Computed values

crystal & symmetry & method & ρ_calc [g/cm³] & ΔE vs. competing phases [meV per atom] & cohesion energy [eV per atom] & total density of states (TDOS) at EF [per eV per atom] \\
\hline
Ru2ThB2 & Fddd, no. 70 & r²SCAN & 10.18 & -54 & 6.81 & 0.28 \\